Calculated properties

HSEsol run on cubic copper(I) tetracyanoborate (CuBC4N4) (P-43m, no. 215), -3% uniaxial strain along [001] (remark: without LO-TO splitting) finished: highest Γ-point phonon frequency = 2380 cm⁻¹
SevenNet-0 (machine-learned potential) run on hexagonal NiGaO3 (nickel gallium oxide) (P63/mmc, no. 194), -0.5% biaxial strain in the (11-20) plane (remark: without LO-TO splitting) finished: highest Γ-point phonon frequency = 581 cm⁻¹